## SrWGaO5 (C2/c, No. 15), Nb-on-W substitution, 1 in every 4 substituted
r2SCAN+D3(BJ) results
density of states within about 0.4 eV of the Fermi level: 0.277 states/eV per atom

## NbNi2Sn (Fm-3m, No. 225)
AM05 results
density of states within about 0.4 eV of the Fermi level: 0.744 states/eV per atom

## AuCuAl (Ama2, No. 40)
DFT (r2SCAN) results
remark: doubtful
density of states within about 0.4 eV of the Fermi level: 0.241 states/eV per atom

## Rh2CuAl (P4/mmm, No. 123), Hg-on-Al substitution, 1 in every 8 substituted
r2SCAN+SOC results
density of states within about 0.4 eV of the Fermi level: 0.842 states/eV per atom

## BaCa2Mg2Sn2 (R-3m, No. 166), Ag-on-Mg substitution, 1 in every 8 substituted
r2SCAN+rVV10+SOC results
density of states within about 0.4 eV of the Fermi level: 0.188 states/eV per atom

## MgCu2In (P63/mmc, No. 194)
r2SCAN+SOC results
density of states within about 0.4 eV of the Fermi level: 0.281 states/eV per atom

## padmaite (PdBiSe), Sn-on-Pd substitution, 1 in every 8 substituted
DFT-PBEsol results
density of states within about 0.4 eV of the Fermi level: 0.358 states/eV per atom

## LuAgSn (P31m, No. 157)
r2SCAN+SOC results
density of states within about 0.4 eV of the Fermi level: 0.157 states/eV per atom

## Y5CS5 (P-1), neutral C interstitial, 33-atom cell
r2SCAN+SOC results
density of states within about 0.4 eV of the Fermi level: 0.138 states/eV per atom

## Mg2Ir5GaB2 (P4/mbm), Al substituting for Ga, 1 in 4
hybrid DFT (HSE06) results
remark: doubtful
density of states within about 0.4 eV of the Fermi level: 0.201 states/eV per atom

## BiSbAs2 (Pm, No. 6), neutral Bi antisite on the Sb site, calculated in a cell of 32 atoms
r2SCAN+SOC results
density of states within about 0.4 eV of the Fermi level: 0.147 states/eV per atom

## DyRu3B2 (P6/mmm, No. 191)
hybrid DFT (HSE06) results
density of states within about 0.4 eV of the Fermi level: 0.413 states/eV per atom
spin polarisation near the Fermi level: 27.86 %
largest spin moment on one atom: 5.147 μB